| Formula | Symmetry | System | Theory | E_surf [J/m2] |
|---|---|---|---|---|
| ordered ZnS₀.₅Te₀.₅ (112̄0) | P3m1 | 6.1 Å film | DFT (PBEsol) | 0.3 |